First-principles data

Formula & Space group & Case & Functional & Remark & Semilocal electron affinity χ = E$_{vac}$ − E$_{C}$ [eV] & Ionization potential (semilocal DFT) [eV] \\
\hline
Ca4Bi9CdSbO30 & P312 & (0001) surface & r2SCAN+rVV10 & - & 6.72 & 8.07 \\
Ag$_{2}$Nb$_{3}$O$_{7}$F$_{3}$ (0 1 0) surface & No. 9 & - & r2SCAN+rVV10 & - & 5.43 & 7.51 \\
Mg$_{11}$Al$_{2}$O$_{2}$(NH)$_{2}$(CN$_{2}$)$_{9}$Cl$_{2}$ (0001) surface & No. 164 & - & r2SCAN+rVV10 & the crystal distorts in a learned potential & 0.84 & 1.33 \\
Ag$_{3}$BiF$_{6}$ (1 1 $\bar{1}$) surface & No. 14 & - & r2SCAN+rVV10 & - & 3.16 & 5.78 \\